DFT results

rock-salt LiCl (Fm-3m); PBEsol; bulk modulus 35 GPa [measured: bulk modulus = 31.5 GPa (single crystal, 298 K, single-crystal elastic constants)]
Re2WO9 (P4/mmm), N on the O site (site 1 of 4), doped with 11.1% nitrogen; RPBE (remark: doubtful); density of states within about 0.4 eV of the Fermi level 0.170 states/eV per atom